- hexagonal CsAu5Ga9 (space group P6_3/mmc, hexagonal): r2SCAN formation energy -0.26 eV per atom
- tetragonal PmMnOSe2 (space group P4/nmm, tetragonal): r2SCAN formation energy -2.00 eV per atom
- monoclinic K2TiBr4F2 (space group C2/m, monoclinic): r2SCAN+rVV10 formation energy -2.26 eV per atom
- orthorhombic Y2ScZr (space group Amm2, orthorhombic): r2SCAN formation energy 0.08 eV per atom